Computed values

formula  system  functional  remark  result
gas-phase abstraction by Cl from the nickel complex Ni(tmeda)Cl₂, yielding Ni(CH₃N(CH₂)CH₂CH₂N(CH₃)CH₃)Cl₂ and HCl  tmeda: tetramethylethylenediamine  ωB97M-V//ωB97X-D3(BJ)  this method missed its lab check on transition metals' reaction enthalpies; spin-contaminated  reaction enthalpy at 298 K -76.0 kJ/mol; Gibbs energy of reaction at 100 °C and 1 bar -84.2 kJ/mol; Gibbs energy of reaction at 200 °C and 1 bar -86.4 kJ/mol; Gibbs energy of reaction at 300 °C and 1 bar -88.6 kJ/mol; Gibbs energy of reaction at 400 °C and 1 bar -90.7 kJ/mol
bimolecular gas-phase insertion step GeH₂ + Al(CH₃)₂Cl → Al(GeH₂CH₃)(CH₃)Cl  -  CCSD(T)//ωB97X-D3(BJ)  -  reaction enthalpy at 298 K -168.8 kJ/mol
the gas-phase reaction RuI3 + H2 → RuHI2 + HI  -  CCSD(T)//PBE0-D3(BJ)  not checked against measurements; the program warned about an electronic state  reaction enthalpy at 298 K 64.2 kJ/mol
gas-phase oxidative addition Ir(EtCp)(CO) + CH3CH2I → Ir(C2H5)(EtCp)I(CO)  -  r2SCAN-D4//ωB97X-D3(BJ)  the same calculation in ωB97M-V missed its lab check on transition metals' reaction enthalpies; strong spin-orbit coupling is left out  reaction enthalpy at 298 K -260.6 kJ/mol
gas-phase conversion of TaH₃Br₂ to TaH₄Br via protonolysis by H₂ with release of HBr  -  ωB97M-V//ωB97X-D3(BJ)  this method missed its lab check on transition metals' reaction enthalpies  reaction enthalpy at 298 K 186.3 kJ/mol; Gibbs energy of reaction at 100 °C and 1 bar 175.4 kJ/mol; Gibbs energy of reaction at 200 °C and 1 bar 172.3 kJ/mol; Gibbs energy of reaction at 300 °C and 1 bar 169.3 kJ/mol; Gibbs energy of reaction at 400 °C and 1 bar 166.4 kJ/mol
the gas-phase abstraction Ir(Me-amd)(CO)2 + CH3 → Ir(CH3NC(CH2)NCH3)(CO)2 + CH4  Me-amd: N,N'-dimethylacetamidinate  PBE0-D3(BJ)//ωB97X-D3(BJ)  the same calculation in ωB97M-V missed its lab check on transition metals' reaction enthalpies  reaction enthalpy at 298 K -41.1 kJ/mol
gas-phase ligand-exchange reaction SiCl₂(CH₂CH₃)₂ + Zn(C₂H₅)₂ → SiCl(CH₂CH₃)₃ + Zn(C₂H₅)Cl  -  r2SCAN-D4//ωB97X-D3(BJ)  not checked against measurements  reaction enthalpy at 298 K -66.0 kJ/mol
gas-phase ligand-exchange reaction Ir(acac)(1,5-cod) + BCl₃ → Ir(1,5-cod)Cl + BCl₂OC(CH₃)(CHC(CH₃)(O))  acac: acetylacetonate, cod: 1,5-cyclooctadiene  PBE0-D3(BJ)//ωB97X-D3(BJ)  not checked against measurements  reaction enthalpy at 298 K -33.0 kJ/mol
gas-phase ligand-exchange reaction W(CH₃)Cl₄ + Al(CH₃)₃ → W(CH₃)₂Cl₃ + Al(CH₃)₂Cl  -  r2SCAN-D4//ωB97X-D3(BJ)  not checked against measurements; strong spin-orbit coupling is left out  reaction enthalpy at 298 K -66.2 kJ/mol
gas-phase ligand-exchange reaction RuOF₄ + SiH₂Cl₂ → RuH(O)F₃ + SiHCl₂F  -  CCSD(T)//ωB97X-D3(BJ)  not checked against measurements; a species has a lower, rearranged form  reaction enthalpy at 298 K -188.5 kJ/mol
oxidative addition of CH₃OH to Ir(hfac)(CO)₂ in the gas phase, giving IrH(CH₃O)(hfac)(CO)₂  hfac: hexafluoroacetylacetonate  PW6B95-D3(BJ)//ωB97X-D3(BJ)  the same calculation in ωB97M-V missed its lab check on transition metals' reaction enthalpies  reaction enthalpy at 298 K 40.4 kJ/mol
the gas-phase ligand exchange SiH(CH2CH3)(CH3)2 + Zn(C2H5)2 → SiH(CH2CH3)2(CH3) + Zn(C2H5)(CH3)  -  ωB97M-V//ωB97X-D3(BJ)  not checked against measurements  reaction enthalpy at 298 K -10.7 kJ/mol; Gibbs energy of reaction at 100 °C and 1 bar -10.4 kJ/mol; Gibbs energy of reaction at 200 °C and 1 bar -10.3 kJ/mol; Gibbs energy of reaction at 300 °C and 1 bar -10.1 kJ/mol; Gibbs energy of reaction at 400 °C and 1 bar -9.9 kJ/mol
the gas-phase oxidative addition CuCl + HBr → CuHBrCl  -  PBE0-D3(BJ)//ωB97X-D3(BJ)  the same calculation in ωB97M-V missed its lab check on transition metals' reaction enthalpies; a species has a lower, rearranged form; a species is a high-lying triplet, not what would really form  reaction enthalpy at 298 K 138.9 kJ/mol
bimolecular gas-phase abstraction step SiH₃ + IrCl(CO)₃ → SiH₃Cl + Ir(CO)₃  -  PW6B95-D3(BJ)//ωB97X-D3(BJ)  the same calculation in ωB97M-V missed its lab check on transition metals' reaction enthalpies; strong spin-orbit coupling is left out  reaction enthalpy at 298 K -71.5 kJ/mol
gas-phase conversion of W(CH₃)₄(NH₂)₂ to W(CH₃)₃(NH₂)₃ via protonolysis by NH₃ with release of CH₄  -  PW6B95-D3(BJ)//ωB97X-D3(BJ)  the same calculation in ωB97M-V missed its lab check on transition metals' reaction enthalpies  reaction enthalpy at 298 K -102.6 kJ/mol
bimolecular gas-phase insertion step SiHCl + HfI₄ → Hf(SiHClI)I₃  -  PBE0-D3(BJ)//ωB97X-D3(BJ)  the same calculation in ωB97M-V missed its lab check on transition metals' reaction enthalpies; the bond is only partly broken in the product  reaction enthalpy at 298 K -125.2 kJ/mol
homogeneous gas-phase step Sc(N(CH₃)₂)3 + O ⟶ OH + Sc(CH₃NCH₂)(N(CH₃)₂)2  -  PBE0-D3(BJ)//ωB97X-D3(BJ)  the same calculation in ωB97M-V missed its lab check on transition metals' reaction enthalpies  reaction enthalpy at 298 K -94.3 kJ/mol
the gas-phase silylation TaBr5 + Si2Cl6 → Ta(SiCl3)Br4 + SiBrCl3  -  ωB97M-V//ωB97X-D3(BJ)  not checked against measurements; an atom bridges the metal and another atom in the product  reaction enthalpy at 298 K 21.4 kJ/mol; Gibbs energy of reaction at 100 °C and 1 bar 19.0 kJ/mol; Gibbs energy of reaction at 200 °C and 1 bar 17.9 kJ/mol; Gibbs energy of reaction at 300 °C and 1 bar 16.7 kJ/mol; Gibbs energy of reaction at 400 °C and 1 bar 15.5 kJ/mol
formation of Ta(CH₃O)₄(HCHO) and H₂ from Ta(CH₃O)₅ and a free H atom via gas-phase abstraction  -  r2SCAN-D4//ωB97X-D3(BJ)  the same calculation in ωB97M-V missed its lab check on transition metals' reaction enthalpies  reaction enthalpy at 298 K -59.0 kJ/mol
bimolecular gas-phase insertion step SiF₂ + B(CH₃)₃ → CH₃B(CH₃)SiF₂CH₃  -  r2SCAN-D4//ωB97X-D3(BJ)  -  reaction enthalpy at 298 K -134.4 kJ/mol
gas-phase conversion of Nb(CH₃O)₅ to Nb(CH₃O)₄I via protonolysis by HI with release of CH₃OH  -  r2SCAN-D4//ωB97X-D3(BJ)  the same calculation in ωB97M-V missed its lab check on transition metals' reaction enthalpies  reaction enthalpy at 298 K -27.7 kJ/mol
gas-phase conversion of SiF₄ to SiF₃NHN(CH₃)₂ via protonolysis by (CH₃)₂NNH₂ with release of HF  -  CCSD(T)//ωB97X-D3(BJ)  -  reaction enthalpy at 298 K 67.8 kJ/mol
gas-phase conversion of BCl₃ to BCl₂PH₂ via protonolysis by PH₃ with release of HCl  -  PBE0-D3(BJ)//ωB97X-D3(BJ)  -  reaction enthalpy at 298 K 54.5 kJ/mol
gas-phase ligand-exchange reaction ZrH₃F + SiH₄ → ZrH₄ + SiH₃F  -  ωB97M-V//ωB97X-D3(BJ)  not checked against measurements  reaction enthalpy at 298 K 125.9 kJ/mol; Gibbs energy of reaction at 100 °C and 1 bar 126.0 kJ/mol; Gibbs energy of reaction at 200 °C and 1 bar 126.0 kJ/mol; Gibbs energy of reaction at 300 °C and 1 bar 126.1 kJ/mol; Gibbs energy of reaction at 400 °C and 1 bar 126.1 kJ/mol
the gas-phase insertion SiH(CH3)3 + SiF2 → CH3Si(CH3)2SiHF2  -  CCSD(T)//ωB97X-D3(BJ)  -  reaction enthalpy at 298 K -120.0 kJ/mol
gas-phase ligand exchange Ti(N(CH3)2)2Cl2 + BH3 → TiH(N(CH3)2)2Cl + BH2Cl  -  PBE0-D3(BJ)//ωB97X-D3(BJ)  not checked against measurements  reaction enthalpy at 298 K 92.0 kJ/mol
gas-phase ligand-exchange reaction InF₃ + TiCl₄ → InClF₂ + TiCl₃F  -  PW6B95-D3(BJ)//ωB97X-D3(BJ)  not checked against measurements  reaction enthalpy at 298 K -83.2 kJ/mol
the gas-phase oxidative addition Ru(dmbd)(CO)2 + H2S → RuH(dmbd)(SH)(CO)2  dmbd: 2,3-dimethylbutadiene  ωB97M-V//ωB97X-D3(BJ)  this method missed its lab check on transition metals' reaction enthalpies; a species has a lower, rearranged form; the path may end in a higher isomer of the product  reaction enthalpy at 298 K -81.9 kJ/mol; Gibbs energy of reaction at 100 °C and 1 bar -21.9 kJ/mol; Gibbs energy of reaction at 200 °C and 1 bar -6.0 kJ/mol; Gibbs energy of reaction at 300 °C and 1 bar 9.7 kJ/mol; Gibbs energy of reaction at 400 °C and 1 bar 25.2 kJ/mol
the gas-phase protolysis Sc(CH3O)Cl2 + CH3OH → Sc(CH3O)2Cl + HCl  -  CCSD(T)//ωB97X-D3(BJ)  the same calculation in ωB97M-V missed its lab check on transition metals' reaction enthalpies  reaction enthalpy at 298 K 26.0 kJ/mol
gas-phase conversion of HfF₄ to HfBrF₃ via protonolysis by HBr with release of HF  -  ωB97M-V//ωB97X-D3(BJ)  this method missed its lab check on transition metals' reaction enthalpies  reaction enthalpy at 298 K 25.6 kJ/mol; Gibbs energy of reaction at 100 °C and 1 bar 22.7 kJ/mol; Gibbs energy of reaction at 200 °C and 1 bar 22.1 kJ/mol; Gibbs energy of reaction at 300 °C and 1 bar 21.6 kJ/mol; Gibbs energy of reaction at 400 °C and 1 bar 21.0 kJ/mol
reaction W(CH₃)₆(g) + SiH₄(g) → W(SiH₃)(CH₃)₅(g) + CH₄(g)  -  r2SCAN-D4//ωB97X-D3(BJ)  not checked against measurements  reaction enthalpy at 298 K -58.7 kJ/mol
the gas-phase protolysis SiHCl2NH2 + NH3 → SiHCl(NH2)2 + HCl  -  r2SCAN-D4//ωB97X-D3(BJ)  -  reaction enthalpy at 298 K 27.2 kJ/mol